DFT results

- MnSe (R-3m): r2SCAN meta-GGA enthalpy of formation -0.9 eV per atom [lab value: MnSe (Fm-3m): formation enthalpy = -154.9 kJ/mol]
- In9Mg2Ca (P4/mmm): r2SCAN meta-GGA enthalpy of formation -0.2 eV per atom
- PrNaCs2F6 (Fm-3m): r2SCAN meta-GGA enthalpy of formation -3.5 eV per atom
- Ag3P2O8 (P-1): r2SCAN meta-GGA enthalpy of formation -1.4 eV per atom
- Pb3PuO6 (R-3): r2SCAN+U enthalpy of formation -1.8 eV per atom
- Pu4Cs3Cl12 (Im-3): r2SCAN+U enthalpy of formation -2.3 eV per atom
- PdAu2Zn6 (C2/m): r2SCAN meta-GGA enthalpy of formation -0.3 eV per atom
- PdTiZr6 (I4/mmm): r2SCAN meta-GGA enthalpy of formation -0.1 eV per atom
- CuFeN6OC5 (I4mm): r2SCAN meta-GGA enthalpy of formation 0.3 eV per atom
- Pt5PdSb2 (Pbam): r2SCAN meta-GGA enthalpy of formation -0.2 eV per atom
- Pd7Ti3 (C2/m): r2SCAN meta-GGA enthalpy of formation -0.6 eV per atom
- BiLaCa (I4/mmm): r2SCAN+rVV10 enthalpy of formation -0.9 eV per atom
- Cs2N2Br (C2/m): r2SCAN+rVV10 enthalpy of formation -1.0 eV per atom
- Ag3Cl5F (P-1): r2SCAN+rVV10 enthalpy of formation -0.7 eV per atom
- AgS2 (P2/c): r2SCAN meta-GGA enthalpy of formation 0.0 eV per atom
- Bi8Tl2S13 (C2/m): r2SCAN+rVV10 enthalpy of formation -0.5 eV per atom
- SrCaAu2Zn2 (P-3m1): r2SCAN meta-GGA enthalpy of formation -0.6 eV per atom
- Cr4GeTe8 (F-43m): r2SCAN+rVV10 enthalpy of formation -0.3 eV per atom
- ScFeTeO6 (P42nm): r2SCAN+U enthalpy of formation -2.1 eV per atom
- Tm2GeI2 (R-3m): r2SCAN+rVV10 enthalpy of formation -1.4 eV per atom
- KCrUO9N (P21/c): r2SCAN meta-GGA enthalpy of formation -2.0 eV per atom
- Ga2PtMg3Y3 (P-62m): r2SCAN meta-GGA enthalpy of formation -0.7 eV per atom
- AuSn2S (R-3m): r2SCAN meta-GGA enthalpy of formation -0.2 eV per atom
- YGeTe4 (Cmc21): r2SCAN+rVV10 enthalpy of formation -0.7 eV per atom
- VAcO4 (I41/amd): r2SCAN meta-GGA enthalpy of formation -3.3 eV per atom
- HfTi3 (Cmcm): r2SCAN meta-GGA enthalpy of formation 0.0 eV per atom
- Hf4SiC2As (P-6m2): r2SCAN meta-GGA enthalpy of formation -1.0 eV per atom
- Ag2Ga3Al6 (R-3m): r2SCAN meta-GGA enthalpy of formation 0.0 eV per atom
- Nb10C7 (C2/m): r2SCAN meta-GGA enthalpy of formation -0.6 eV per atom
- Ga4Ir3NiLa2 (P-4m2): r2SCAN meta-GGA enthalpy of formation -0.7 eV per atom
- ordered LaGe0.5Si0.5 (Cmc21): r2SCAN meta-GGA enthalpy of formation -0.9 eV per atom
- NpBaCs2O6 (Fm-3m): r2SCAN meta-GGA enthalpy of formation -2.4 eV per atom